Relaxed structures from a DFT study of the etch step (*O)SiF3 + HCl(g) + H2O(g) → *OH + H2O(g) + SiClF3(g) (HCl breaking the last Si-O back bond, with H2O as the proton's relay; once the site has reacted with 2 HF) on α-cristobalite SiO2(101) with 4.9 single silanols per nm²

They can include metastable forms, forms that only their symmetry keeps from distorting, and reference structures, such as a clean host or a free molecule. Many lattices were held, and may come from another functional. Learned potentials proposed many of the starting structures, and made any amorphous part.

A slab (1 Cl, 3 F, 20 H, 64 O and 32 Si atoms), relaxed in r2SCAN+rVV10 with the first 40 atoms held:
120
Lattice="12.8567 0 0 -2.0524 12.6918 0 0 0 25" pbc="T T F"
H 7.08 2.814 6
H 3.353 5.987 6
H -0.375 9.16 6
H 8.755 12.333 6
H 1.73 0.184 6.474
H 10.859 3.357 6.474
H 7.132 6.53 6.474
H 3.405 9.703 6.474
O 5.86 1.102 7.332
O 2.133 4.275 7.332
O 11.262 7.448 7.332
O 7.535 10.621 7.332
Si 6.589 2.542 7.355
Si 2.862 5.715 7.355
Si -0.866 8.888 7.355
Si 8.264 12.061 7.355
Si 2.254 0.295 7.843
O 9.267 0.518 7.774
Si 11.383 3.467 7.843
O 5.539 3.691 7.774
Si 7.656 6.64 7.843
O 1.812 6.864 7.774
Si 3.929 9.813 7.843
O 10.941 10.037 7.774
O 0 2.816 7.898
O 9.129 5.989 7.898
O 5.402 9.162 7.898
O 1.675 12.335 7.898
Si 5.232 0.017 8.345
O 2.383 1.84 8.29
Si 1.505 3.19 8.345
O 11.512 5.013 8.29
Si 10.634 6.363 8.345
O 7.785 8.186 8.29
Si 6.907 9.536 8.345
O 4.058 11.358 8.29
O 7.806 2.577 8.414
O 4.078 5.75 8.414
O 0.351 8.923 8.414
O 9.481 12.096 8.414
Si 5.37 4.894 8.846
Si 9.104 1.724 8.86
O 10.413 2.662 8.874
O 6.678 5.843 8.861
Si 1.647 8.066 8.852
O 2.954 9.025 8.86
Si 10.781 11.232 8.852
O -0.773 12.193 8.864
O 5.264 0.645 9.843
O 1.519 3.832 9.821
O 10.694 7.047 9.805
O 7.055 10.084 9.846
O 5.11 4.322 10.328
O 1.443 7.515 10.348
O 10.573 10.652 10.339
O 8.873 1.151 10.383
H 6.044 12.105 10.695
O 9.125 5.502 11.15
O 5.564 11.452 11.246
Si 4.706 0.471 11.345
O 0.051 2.28 11.331
Si 0.89 3.668 11.297
Si 10.017 6.849 11.257
Si 6.384 9.998 11.303
O 1.824 11.799 11.434
O 5.323 8.809 11.464
O -0.074 4.904 11.631
O 9.053 8.105 11.586
O 3.907 1.746 11.85
Si 5.677 4.66 11.81
H 4.739 12.225 11.829
Si 9.362 1.536 11.92
O 7.124 3.961 11.926
Si 1.935 7.755 11.874
Si 11.087 10.917 11.854
O 5.851 6.255 12.025
O -0.292 10.307 12.041
O 10.81 0.839 12.132
O 9.553 3.121 12.139
O 3.404 7.11 12.057
O -1.676 12.507 12.128
O 2.094 9.327 12.23
O 6.111 0.301 12.26
Si 8.627 4.453 12.278
Si 12.378 1.156 12.354
O 2.094 3.613 12.361
O 11.149 6.772 12.401
Si 4.923 7.523 12.402
O 7.487 10.006 12.455
Si 1.223 10.671 12.453
Si -0.35 5.99 12.822
Si 8.839 9.149 12.813
Si 3.457 2.94 12.878
O 4.654 4.026 12.886
O 0.882 7.044 12.851
O 10.055 10.218 12.869
O 8.35 0.912 12.995
O 8.721 5.216 13.69
Si 6.819 0.802 13.786
O 12.495 1.643 13.914
O 5.203 7.842 13.956
O 1.281 11.205 13.97
O 8.698 8.417 14.231
H 1.952 11.842 14.249
H 0.483 1.927 14.287
F 6.913 2.296 14.336
O 3.09 2.356 14.335
O -0.408 5.307 14.264
H 8.556 7.462 14.255
F 5.245 0.67 14.402
H 4.793 8.583 14.407
H 9.049 4.754 14.5
H 9.568 1.019 14.602
H 11.665 4.923 14.695
F 5.262 12.273 14.683
H 11.125 1.304 14.81
H 3.792 1.861 14.779
O 10.239 1.282 15.266
H 10.096 2.394 15.581
Cl 10.125 3.94 15.998

A slab (1 Cl, 3 F, 20 H, 64 O and 32 Si atoms), relaxed in r2SCAN+rVV10 with the first 40 atoms held:
120
Lattice="12.8567 0 0 -2.0524 12.6918 0 0 0 25" pbc="T T F"
H 7.08 2.814 6
H 3.353 5.987 6
H -0.375 9.16 6
H 8.755 12.333 6
H 1.73 0.184 6.474
H 10.859 3.357 6.474
H 7.132 6.53 6.474
H 3.405 9.703 6.474
O 5.86 1.102 7.332
O 2.133 4.275 7.332
O 11.262 7.448 7.332
O 7.535 10.621 7.332
Si 6.589 2.542 7.355
Si 2.862 5.715 7.355
Si -0.866 8.888 7.355
Si 8.264 12.061 7.355
Si 2.254 0.295 7.843
O 9.267 0.518 7.774
Si 11.383 3.467 7.843
O 5.539 3.691 7.774
Si 7.656 6.64 7.843
O 1.812 6.864 7.774
Si 3.929 9.813 7.843
O 10.941 10.037 7.774
O 0 2.816 7.898
O 9.129 5.989 7.898
O 5.402 9.162 7.898
O 1.675 12.335 7.898
Si 5.232 0.017 8.345
O 2.383 1.84 8.29
Si 1.505 3.19 8.345
O 11.512 5.013 8.29
Si 10.634 6.363 8.345
O 7.785 8.186 8.29
Si 6.907 9.536 8.345
O 4.058 11.358 8.29
O 7.806 2.577 8.414
O 4.078 5.75 8.414
O 0.351 8.923 8.414
O 9.481 12.096 8.414
Si 5.37 4.894 8.847
Si 9.104 1.724 8.86
O 10.413 2.663 8.874
O 6.678 5.843 8.861
Si 1.647 8.066 8.853
O 2.954 9.025 8.86
Si 10.78 11.233 8.852
O -0.773 12.193 8.865
O 5.26 0.646 9.843
O 1.518 3.832 9.82
O 10.694 7.047 9.805
O 7.055 10.084 9.846
O 5.11 4.321 10.328
O 1.444 7.517 10.349
O 10.571 10.65 10.337
O 8.875 1.15 10.383
H 6.041 12.101 10.695
O 9.126 5.5 11.149
O 5.562 11.449 11.248
Si 4.703 0.47 11.345
O 0.054 2.278 11.334
Si 0.89 3.668 11.296
Si 10.017 6.847 11.257
Si 6.383 9.996 11.304
O 1.829 11.793 11.432
O 5.323 8.807 11.465
O -0.078 4.902 11.628
O 9.052 8.103 11.587
Si 5.678 4.656 11.81
H 4.735 12.229 11.83
Si 9.363 1.534 11.92
O 3.898 1.74 11.853
O 7.125 3.958 11.925
Si 1.937 7.753 11.876
Si 11.088 10.914 11.852
O 5.85 6.25 12.028
O -0.291 10.304 12.034
O 10.813 0.838 12.135
O 9.554 3.119 12.139
O 3.406 7.108 12.056
O -1.673 12.504 12.126
O 2.093 9.324 12.237
O 6.111 0.305 12.258
Si 8.628 4.45 12.277
Si 12.381 1.153 12.356
O 2.095 3.619 12.359
O 11.149 6.771 12.401
Si 4.925 7.521 12.403
O 7.487 10.003 12.456
Si 1.222 10.669 12.452
Si -0.35 5.987 12.82
Si 8.839 9.147 12.814
Si 3.454 2.939 12.878
O 4.657 4.017 12.887
O 0.884 7.038 12.85
O 10.056 10.216 12.867
O 8.352 0.908 12.994
O 8.724 5.214 13.689
Si 6.82 0.802 13.785
O 12.502 1.637 13.916
O 5.206 7.84 13.957
O 1.27 11.209 13.968
O 8.703 8.418 14.233
H 0.497 1.902 14.29
F 6.926 2.291 14.345
O 3.08 2.361 14.336
O -0.41 5.304 14.262
H 8.562 7.462 14.26
H 1.949 11.835 14.252
F 5.245 0.68 14.399
H 4.848 8.616 14.394
H 9.049 4.749 14.498
H 9.574 1.016 14.605
H 11.663 4.917 14.69
F 5.252 12.258 14.67
H 11.129 1.298 14.816
H 3.778 1.864 14.783
O 10.243 1.276 15.27
H 10.099 2.391 15.585
Cl 10.12 3.935 16

A slab (1 Cl, 3 F, 20 H, 64 O and 32 Si atoms), relaxed in r2SCAN+rVV10 with the first 40 atoms held:
120
Lattice="12.8567 0 0 -2.0524 12.6918 0 0 0 25" pbc="T T F"
H 7.08 2.814 6
H 3.353 5.987 6
H -0.375 9.16 6
H 8.755 12.333 6
H 1.73 0.184 6.474
H 10.859 3.357 6.474
H 7.132 6.53 6.474
H 3.405 9.703 6.474
O 5.86 1.102 7.332
O 2.133 4.275 7.332
O 11.262 7.448 7.332
O 7.535 10.621 7.332
Si 6.589 2.542 7.355
Si 2.862 5.715 7.355
Si -0.866 8.888 7.355
Si 8.264 12.061 7.355
Si 2.254 0.295 7.843
O 9.267 0.518 7.774
Si 11.383 3.467 7.843
O 5.539 3.691 7.774
Si 7.656 6.64 7.843
O 1.812 6.864 7.774
Si 3.929 9.813 7.843
O 10.941 10.037 7.774
O 0 2.816 7.898
O 9.129 5.989 7.898
O 5.402 9.162 7.898
O 1.675 12.335 7.898
Si 5.232 0.017 8.345
O 2.383 1.84 8.29
Si 1.505 3.19 8.345
O 11.512 5.013 8.29
Si 10.634 6.363 8.345
O 7.785 8.186 8.29
Si 6.907 9.536 8.345
O 4.058 11.358 8.29
O 7.806 2.577 8.414
O 4.078 5.75 8.414
O 0.351 8.923 8.414
O 9.481 12.096 8.414
Si 9.097 1.718 8.846
Si 5.376 4.897 8.843
O 10.409 2.659 8.872
O 6.684 5.844 8.86
Si 1.652 8.067 8.858
O 2.956 9.023 8.859
Si 10.779 11.234 8.85
O -0.778 12.196 8.862
O 5.284 0.647 9.839
O 10.628 7.041 9.81
O 7.111 10.123 9.82
O 1.493 3.766 9.859
O 8.813 1.081 10.321
O 5.142 4.354 10.334
O 10.589 10.65 10.342
O 1.489 7.524 10.368
H 5.857 12.181 10.63
O 5.439 11.45 11.13
Si 6.361 10.105 11.236
Si 4.666 0.502 11.325
Si 10.047 6.963 11.314
O 1.642 11.908 11.334
Si 0.908 3.702 11.368
O 5.38 8.848 11.386
O -0.059 2.405 11.526
O 9.221 5.593 11.458
O 0.037 5.027 11.648
O 9.07 8.22 11.619
Si 9.301 1.464 11.848
O 3.956 1.851 11.775
Si 5.703 4.727 11.809
Si -1.764 10.972 11.849
O 9.551 3.053 11.942
O 7.156 4.058 11.947
Si 1.997 7.851 11.879
H 4.5 12.146 11.906
O 10.756 0.741 12.007
O 5.899 6.323 12.015
O 3.466 7.232 12.128
O 2.11 9.443 12.136
O -0.317 10.334 12.117
O -1.664 12.576 12.056
O 5.929 0.157 12.346
Si 8.685 4.363 12.34
O 11.279 7.005 12.349
Si 12.281 1.137 12.353
O 2.103 3.589 12.44
Si 5.008 7.614 12.378
O 7.461 10.175 12.411
Si 1.212 10.763 12.414
Si -0.282 6.14 12.794
Si 8.793 9.302 12.798
O 8.302 0.883 12.927
Si 3.534 2.975 12.88
O 4.628 4.168 12.866
O 0.98 7.143 12.909
O 10.026 10.346 12.891
F 6.396 2.202 13.726
Si 6.872 0.644 13.896
O 8.901 4.735 13.908
O 5.402 8.024 13.903
O 1.339 11.3 13.923
O 12.195 1.376 13.987
H 7.791 12.095 13.974
F 5.258 11.743 14.074
O -0.548 5.435 14.223
O 8.587 8.629 14.246
H 2.114 11.789 14.246
O 3.327 2.315 14.334
H 5.032 8.833 14.272
H 7.731 8.217 14.418
H 0.148 1.559 14.48
H 8.505 4.131 14.548
H 11.388 5.329 14.486
H 10.991 0.367 14.561
H 4.077 1.822 14.7
F 5.459 0.341 14.774
O 8.179 12.441 14.804
H 9.441 0.313 15.247
Cl 8.013 1.21 15.793

A slab (1 Cl, 3 F, 20 H, 64 O and 32 Si atoms), relaxed in r2SCAN+rVV10 with the first 40 atoms held:
120
Lattice="12.8567 0 0 -2.0524 12.6918 0 0 0 25" pbc="T T F"
H 7.08 2.814 6
H 3.353 5.987 6
H -0.375 9.16 6
H 8.755 12.333 6
H 1.73 0.184 6.474
H 10.859 3.357 6.474
H 7.132 6.53 6.474
H 3.405 9.703 6.474
O 5.86 1.102 7.332
O 2.133 4.275 7.332
O 11.262 7.448 7.332
O 7.535 10.621 7.332
Si 6.589 2.542 7.355
Si 2.862 5.715 7.355
Si -0.866 8.888 7.355
Si 8.264 12.061 7.355
Si 2.254 0.295 7.843
O 9.267 0.518 7.774
Si 11.383 3.467 7.843
O 5.539 3.691 7.774
Si 7.656 6.64 7.843
O 1.812 6.864 7.774
Si 3.929 9.813 7.843
O 10.941 10.037 7.774
O 0 2.816 7.898
O 9.129 5.989 7.898
O 5.402 9.162 7.898
O 1.675 12.335 7.898
Si 5.232 0.017 8.345
O 2.383 1.84 8.29
Si 1.505 3.19 8.345
O 11.512 5.013 8.29
Si 10.634 6.363 8.345
O 7.785 8.186 8.29
Si 6.907 9.536 8.345
O 4.058 11.358 8.29
O 7.806 2.577 8.414
O 4.078 5.75 8.414
O 0.351 8.923 8.414
O 9.481 12.096 8.414
Si 5.378 4.897 8.849
Si 10.779 11.233 8.848
Si 9.096 1.718 8.854
O 10.411 2.657 8.875
O 6.682 5.847 8.86
Si 1.651 8.068 8.854
O 2.954 9.023 8.858
O -0.778 12.196 8.863
O 5.269 0.651 9.835
O 10.652 7.067 9.799
O 7.115 10.113 9.821
O 1.504 3.764 9.861
O 8.8 1.111 10.347
O 5.159 4.359 10.347
O 10.575 10.638 10.332
O 1.478 7.519 10.361
H 5.88 12.153 10.618
O 5.446 11.432 11.114
Si 6.349 10.071 11.229
Si 4.668 0.495 11.327
O 9.232 5.497 11.275
Si 10.017 6.904 11.274
O 5.331 8.837 11.348
O 1.647 11.899 11.35
Si 0.914 3.673 11.363
O -0.02 2.355 11.51
O 9.024 8.133 11.627
O 0.017 4.981 11.653
O 3.943 1.834 11.789
Si 5.699 4.736 11.832
Si 11.078 10.926 11.843
Si 9.299 1.448 11.883
Si 1.979 7.845 11.872
H 4.52 12.145 11.867
O 10.769 0.751 12
O 7.153 4.089 12.01
O 5.87 6.333 12.039
O 9.515 3.029 12.066
O 3.436 7.208 12.136
O 2.108 9.431 12.14
O -0.321 10.297 12.083
O -1.673 12.525 12.083
O 5.961 0.17 12.306
Si 8.691 4.4 12.339
Si 12.297 1.108 12.362
O 11.211 6.903 12.36
Si 4.974 7.625 12.376
O 7.433 10.09 12.41
Si 1.196 10.745 12.411
O 2.099 3.594 12.452
Si -0.305 6.112 12.773
Si 8.773 9.236 12.8
Si 3.529 2.965 12.887
O 4.622 4.153 12.876
O 0.935 7.142 12.887
O 10.02 10.264 12.864
O 8.378 0.736 12.983
F 6.476 2.141 13.714
Si 6.843 0.567 13.915
O 8.856 4.924 13.857
O 5.349 8.078 13.89
O 1.29 11.267 13.927
H 7.509 12.571 13.859
O 12.234 1.377 13.99
F 5.133 11.64 14.035
H 9.736 5.111 14.203
O -0.651 5.438 14.211
H 5.086 8.955 14.19
O 3.304 2.314 14.344
O 8.604 8.576 14.258
H 2.056 11.771 14.252
H 7.774 8.12 14.444
H 0.213 1.447 14.467
H 10.908 0.368 14.593
F 5.358 0.322 14.7
H 4.038 1.785 14.695
O 8.062 12.463 14.699
H 0.068 5.197 14.8
H 9.429 0.202 15.363
Cl 7.857 0.988 15.876

A slab (1 Cl, 3 F, 20 H, 64 O and 32 Si atoms), relaxed in r2SCAN+rVV10 with the first 40 atoms held:
120
Lattice="12.8567 0 0 -2.0524 12.6918 0 0 0 25" pbc="T T F"
H 7.08 2.814 6
H 3.353 5.987 6
H -0.375 9.16 6
H 8.755 12.333 6
H 1.73 0.184 6.474
H 10.859 3.357 6.474
H 7.132 6.53 6.474
H 3.405 9.703 6.474
O 5.86 1.102 7.332
O 2.133 4.275 7.332
O 11.262 7.448 7.332
O 7.535 10.621 7.332
Si 6.589 2.542 7.355
Si 2.862 5.715 7.355
Si -0.866 8.888 7.355
Si 8.264 12.061 7.355
Si 2.254 0.295 7.843
O 9.267 0.518 7.774
Si 11.383 3.467 7.843
O 5.539 3.691 7.774
Si 7.656 6.64 7.843
O 1.812 6.864 7.774
Si 3.929 9.813 7.843
O 10.941 10.037 7.774
O 0 2.816 7.898
O 9.129 5.989 7.898
O 5.402 9.162 7.898
O 1.675 12.335 7.898
Si 5.232 0.017 8.345
O 2.383 1.84 8.29
Si 1.505 3.19 8.345
O 11.512 5.013 8.29
Si 10.634 6.363 8.345
O 7.785 8.186 8.29
Si 6.907 9.536 8.345
O 4.058 11.358 8.29
O 7.806 2.577 8.414
O 4.078 5.75 8.414
O 0.351 8.923 8.414
O 9.481 12.096 8.414
Si 5.377 4.896 8.85
Si 10.777 11.233 8.847
Si 9.099 1.718 8.854
O 10.41 2.66 8.876
O 6.681 5.846 8.86
Si 1.65 8.066 8.853
O 2.953 9.025 8.86
O -0.776 12.192 8.863
O 5.255 0.631 9.849
O 1.534 3.824 9.831
O 10.649 7.065 9.799
O 7.093 10.117 9.823
O 5.172 4.345 10.347
O 10.547 10.638 10.324
O 8.834 1.11 10.359
O 1.473 7.507 10.355
H 5.88 12.126 10.637
Si 6.347 10.051 11.242
O 5.449 11.423 11.16
Si 4.67 0.475 11.348
Si 0.932 3.673 11.32
O 9.23 5.487 11.27
Si 10.014 6.897 11.275
O 0.105 2.285 11.384
O 5.332 8.813 11.356
O 1.695 11.851 11.409
O -0.037 4.92 11.643
O 9.017 8.116 11.634
O 3.911 1.797 11.819
Si 5.718 4.708 11.834
Si 11.088 10.888 11.829
Si 9.425 1.448 11.856
Si 1.98 7.791 11.872
H 4.552 12.178 11.916
O 10.889 0.78 11.963
O 7.17 4.053 12.021
O 5.886 6.304 12.044
O -0.315 10.218 11.989
O 9.549 3.027 12.066
O 3.443 7.155 12.107
O -1.601 12.476 12.098
O 2.113 9.371 12.18
O 5.989 0.218 12.326
Si 12.423 1.106 12.34
Si 8.707 4.389 12.341
O 2.117 3.653 12.41
O 11.213 6.893 12.355
Si 4.973 7.59 12.37
O 7.435 10.061 12.414
Si 1.175 10.674 12.412
Si -0.326 6.063 12.764
Si 8.779 9.223 12.812
Si 3.507 2.971 12.877
O 4.651 4.109 12.881
O 0.944 7.058 12.872
O 10.044 10.227 12.859
O 8.522 0.698 13.009
H 9.179 0.195 13.636
F 6.458 2.097 13.761
O 12.447 1.508 13.923
O 8.875 4.908 13.857
O 5.32 8.028 13.894
O 1.156 11.161 13.943
F 5.002 11.626 14.022
Si 6.647 0.521 14.055
H 9.758 5.092 14.201
O -0.7 5.399 14.198
H 5.019 8.886 14.212
O 3.193 2.359 14.338
O 8.615 8.554 14.266
H 1.88 11.694 14.304
H 0.455 1.549 14.351
H 7.785 8.101 14.453
O 8.124 12.316 14.635
H 10.946 0.213 14.7
F 5.125 0.297 14.68
H 3.881 1.811 14.74
H -0.016 4.957 14.707
H 7.601 12.468 15.439
Cl 7.637 0.856 15.915

A slab (1 Cl, 3 F, 20 H, 64 O and 32 Si atoms), relaxed in r2SCAN+rVV10 with the first 40 atoms held:
120
Lattice="12.8567 0 0 -2.0524 12.6918 0 0 0 25" pbc="T T F"
H 7.08 2.814 6
H 3.353 5.987 6
H -0.375 9.16 6
H 8.755 12.333 6
H 1.73 0.184 6.474
H 10.859 3.357 6.474
H 7.132 6.53 6.474
H 3.405 9.703 6.474
O 5.86 1.102 7.332
O 2.133 4.275 7.332
O 11.262 7.448 7.332
O 7.535 10.621 7.332
Si 6.589 2.542 7.355
Si 2.862 5.715 7.355
Si -0.866 8.888 7.355
Si 8.264 12.061 7.355
Si 2.254 0.295 7.843
O 9.267 0.518 7.774
Si 11.383 3.467 7.843
O 5.539 3.691 7.774
Si 7.656 6.64 7.843
O 1.812 6.864 7.774
Si 3.929 9.813 7.843
O 10.941 10.037 7.774
O 0 2.816 7.898
O 9.129 5.989 7.898
O 5.402 9.162 7.898
O 1.675 12.335 7.898
Si 5.232 0.017 8.345
O 2.383 1.84 8.29
Si 1.505 3.19 8.345
O 11.512 5.013 8.29
Si 10.634 6.363 8.345
O 7.785 8.186 8.29
Si 6.907 9.536 8.345
O 4.058 11.358 8.29
O 7.806 2.577 8.414
O 4.078 5.75 8.414
O 0.351 8.923 8.414
O 9.481 12.096 8.414
Si 9.096 1.718 8.846
Si 5.378 4.896 8.849
O 10.408 2.659 8.876
O 6.681 5.849 8.859
Si 1.649 8.064 8.856
O 2.953 9.024 8.86
Si 10.777 11.236 8.853
O -0.773 12.19 8.864
O 1.557 3.828 9.826
O 10.647 7.066 9.801
O 7.095 10.116 9.821
O 5.248 0.611 9.862
O 8.801 1.096 10.334
O 5.193 4.336 10.346
O 10.547 10.679 10.347
O 1.47 7.498 10.356
H 5.846 12.112 10.622
O 5.422 11.402 11.144
Si 6.331 10.04 11.228
Si 0.975 3.648 11.32
O 9.278 5.437 11.259
Si 10.037 6.859 11.281
O 5.328 8.794 11.34
Si 4.665 0.458 11.365
O 0.189 2.24 11.367
O 1.691 11.833 11.438
O -0.033 4.868 11.638
O 9.011 8.055 11.666
O 10.933 0.727 11.785
Si 9.472 1.398 11.799
O 3.923 1.782 11.848
Si 5.75 4.697 11.83
Si 1.97 7.76 11.88
Si 11.079 10.904 11.862
H 4.541 12.152 11.925
O 7.203 4.045 12.024
O 5.904 6.298 12.034
O -0.333 10.212 12.009
O 9.571 2.972 12.057
O 3.444 7.14 12.106
O 2.088 9.34 12.199
O -1.617 12.466 12.232
Si 12.41 1.123 12.336
Si 8.749 4.344 12.335
O 5.985 0.189 12.351
O 2.162 3.67 12.406
O 11.239 6.874 12.355
Si 4.975 7.571 12.358
O 7.428 10.048 12.397
Si 1.162 10.652 12.435
Si -0.321 6.002 12.765
Si 8.763 9.195 12.794
Si 3.536 2.973 12.901
O 4.698 4.094 12.884
O 0.947 7.002 12.874
O 10.016 10.213 12.867
O 8.604 0.612 12.957
H 9.226 0.08 13.528
O 12.34 1.731 13.835
F 6.543 2.031 13.791
O 8.949 4.864 13.847
O 5.332 8.021 13.879
O 1.151 11.118 13.971
F 5.015 11.564 13.997
Si 6.649 0.452 14.08
H 9.848 5.005 14.175
O -0.718 5.304 14.178
H 4.97 8.85 14.21
O 8.569 8.628 14.293
H 1.846 11.684 14.334
O 3.258 2.403 14.376
H 11.865 1.172 14.468
H -0.233 4.519 14.457
H 7.753 8.147 14.478
F 5.155 0.253 14.737
O 8.337 12.327 14.699
H 3.94 1.863 14.791
H 8.636 11.409 14.751
H 7.698 12.452 15.425
Cl 7.74 0.732 15.897

A slab (1 Cl, 3 F, 20 H, 64 O and 32 Si atoms), relaxed in r2SCAN+rVV10 with the first 40 atoms held:
120
Lattice="12.8567 0 0 -2.0524 12.6918 0 0 0 25" pbc="T T F"
H 7.08 2.814 6
H 3.353 5.987 6
H -0.375 9.16 6
H 8.755 12.333 6
H 1.73 0.184 6.474
H 10.859 3.357 6.474
H 7.132 6.53 6.474
H 3.405 9.703 6.474
O 5.86 1.102 7.332
O 2.133 4.275 7.332
O 11.262 7.448 7.332
O 7.535 10.621 7.332
Si 6.589 2.542 7.355
Si 2.862 5.715 7.355
Si -0.866 8.888 7.355
Si 8.264 12.061 7.355
Si 2.254 0.295 7.843
O 9.267 0.518 7.774
Si 11.383 3.467 7.843
O 5.539 3.691 7.774
Si 7.656 6.64 7.843
O 1.812 6.864 7.774
Si 3.929 9.813 7.843
O 10.941 10.037 7.774
O 0 2.816 7.898
O 9.129 5.989 7.898
O 5.402 9.162 7.898
O 1.675 12.335 7.898
Si 5.232 0.017 8.345
O 2.383 1.84 8.29
Si 1.505 3.19 8.345
O 11.512 5.013 8.29
Si 10.634 6.363 8.345
O 7.785 8.186 8.29
Si 6.907 9.536 8.345
O 4.058 11.358 8.29
O 7.806 2.577 8.414
O 4.078 5.75 8.414
O 0.351 8.923 8.414
O 9.481 12.096 8.414
Si 9.103 1.72 8.848
Si 5.378 4.895 8.849
Si 10.775 11.236 8.847
O 10.409 2.665 8.874
O 6.679 5.85 8.86
Si 1.649 8.065 8.857
O 2.952 9.025 8.861
O -0.772 12.186 8.864
O 1.563 3.849 9.814
O 10.643 7.057 9.804
O 7.068 10.114 9.829
O 5.238 0.597 9.871
O 8.86 1.106 10.347
O 5.194 4.319 10.339
O 10.513 10.664 10.328
O 1.465 7.513 10.362
H 5.821 12.121 10.688
Si 6.308 10.032 11.24
O 5.399 11.397 11.188
O 0.134 2.233 11.256
Si 0.933 3.637 11.284
O 9.203 5.464 11.253
Si 10.001 6.868 11.275
Si 4.603 0.426 11.352
O 5.309 8.782 11.354
O 1.622 11.797 11.376
O -0.074 4.859 11.602
O 9.002 8.093 11.631
Si 9.491 1.433 11.829
O 3.849 1.744 11.834
Si 5.715 4.673 11.836
Si 11.038 10.894 11.839
O 10.945 0.765 11.936
Si 1.939 7.752 11.897
O 5.862 6.274 12.038
O -0.388 10.164 11.989
H 4.454 12.116 11.985
O 9.558 3.01 12.075
O 7.165 4.022 12.069
O 3.414 7.145 12.136
O 2.044 9.334 12.249
O -1.59 12.458 12.166
Si 12.478 1.14 12.336
Si 8.711 4.369 12.346
O 5.863 0.117 12.398
O 2.1 3.637 12.39
O 11.195 6.851 12.361
Si 4.953 7.559 12.372
O 7.398 10.044 12.42
Si 1.095 10.636 12.392
Si -0.362 5.973 12.748
Si 8.746 9.196 12.802
O 8.545 0.666 12.934
Si 3.475 2.945 12.882
O 4.639 4.065 12.861
O 0.902 6.981 12.865
O 9.981 10.237 12.863
H 6.962 12.661 13.412
O -0.245 1.743 13.819
F 6.302 1.971 13.829
O 8.913 4.916 13.848
O 5.329 7.991 13.892
O 1.032 11.186 13.918
F 4.949 11.559 14.012
O -0.743 5.246 14.15
Si 6.482 0.411 14.176
H 9.811 5.054 14.178
H 5.012 8.833 14.233
O 8.589 8.541 14.263
H 1.797 11.646 14.302
O 3.177 2.383 14.357
H -0.315 4.41 14.371
H 7.802 8.011 14.435
H 0.23 1.164 14.471
F 5.008 0.126 14.819
H 3.872 1.929 14.842
H -0.343 12.158 14.808
O -0.966 12.689 15.337
Cl 7.638 0.736 15.881
H -1.423 12.061 15.904

A slab (1 Cl, 3 F, 20 H, 64 O and 32 Si atoms), relaxed in r2SCAN+rVV10 with the first 40 atoms held:
120
Lattice="12.8567 0 0 -2.0524 12.6918 0 0 0 25" pbc="T T F"
H 7.08 2.814 6
H 3.353 5.987 6
H -0.375 9.16 6
H 8.755 12.333 6
H 1.73 0.184 6.474
H 10.859 3.357 6.474
H 7.132 6.53 6.474
H 3.405 9.703 6.474
O 5.86 1.102 7.332
O 2.133 4.275 7.332
O 11.262 7.448 7.332
O 7.535 10.621 7.332
Si 6.589 2.542 7.355
Si 2.862 5.715 7.355
Si -0.866 8.888 7.355
Si 8.264 12.061 7.355
Si 2.254 0.295 7.843
O 9.267 0.518 7.774
Si 11.383 3.467 7.843
O 5.539 3.691 7.774
Si 7.656 6.64 7.843
O 1.812 6.864 7.774
Si 3.929 9.813 7.843
O 10.941 10.037 7.774
O 0 2.816 7.898
O 9.129 5.989 7.898
O 5.402 9.162 7.898
O 1.675 12.335 7.898
Si 5.232 0.017 8.345
O 2.383 1.84 8.29
Si 1.505 3.19 8.345
O 11.512 5.013 8.29
Si 10.634 6.363 8.345
O 7.785 8.186 8.29
Si 6.907 9.536 8.345
O 4.058 11.358 8.29
O 7.806 2.577 8.414
O 4.078 5.75 8.414
O 0.351 8.923 8.414
O 9.481 12.096 8.414
Si 9.102 1.72 8.847
Si 5.379 4.895 8.849
Si 10.774 11.235 8.846
O 10.408 2.665 8.873
O 6.68 5.85 8.86
Si 1.649 8.065 8.857
O 2.953 9.025 8.861
O -0.773 12.186 8.864
O 1.563 3.849 9.815
O 10.641 7.058 9.804
O 7.071 10.117 9.827
O 5.241 0.597 9.871
O 8.859 1.102 10.345
O 5.2 4.321 10.341
O 10.512 10.654 10.323
O 1.469 7.517 10.364
H 5.824 12.125 10.689
Si 6.317 10.039 11.241
O 5.402 11.4 11.188
O 0.123 2.252 11.266
Si 0.936 3.648 11.288
O 9.202 5.479 11.267
Si 10.006 6.879 11.279
Si 4.606 0.43 11.351
O 5.323 8.784 11.355
O 1.623 11.803 11.378
O -0.061 4.878 11.607
O 9.013 8.107 11.639
Si 9.497 1.436 11.822
O 3.854 1.75 11.827
Si 5.722 4.674 11.839
Si 11.048 10.898 11.827
O 10.948 0.761 11.933
Si 1.95 7.762 11.896
O 9.572 3.016 12.047
O 5.87 6.275 12.044
O -0.381 10.163 11.978
H 4.458 12.117 11.984
O 7.173 4.023 12.074
O 3.424 7.151 12.132
O -1.579 12.465 12.13
O 2.057 9.343 12.245
Si 12.482 1.139 12.33
Si 8.721 4.367 12.346
O 5.867 0.12 12.398
O 2.104 3.638 12.393
O 11.204 6.866 12.359
Si 4.963 7.562 12.373
O 7.409 10.057 12.418
Si 1.099 10.64 12.392
Si -0.351 5.992 12.751
Si 8.757 9.214 12.805
O 8.549 0.684 12.934
Si 3.48 2.946 12.882
O 4.644 4.066 12.863
O 0.915 6.996 12.87
O 9.995 10.253 12.866
H 9.037 0.045 13.472
O -0.233 1.714 13.823
F 6.289 1.971 13.836
O 8.934 4.884 13.857
O 5.334 8.001 13.893
O 1.02 11.183 13.918
F 4.955 11.561 14.01
Si 6.48 0.409 14.175
H 9.836 5.017 14.181
O -0.739 5.274 14.155
H 5.008 8.842 14.229
O 8.603 8.571 14.273
H 1.773 11.655 14.31
O 3.188 2.374 14.355
H -0.264 4.477 14.415
H 0.181 1.086 14.469
H 7.802 8.068 14.46
F 5.011 0.116 14.824
H 3.9 1.942 14.839
H -0.457 12.027 14.819
O -1.167 12.48 15.306
H -1.753 11.781 15.613
Cl 7.65 0.742 15.871
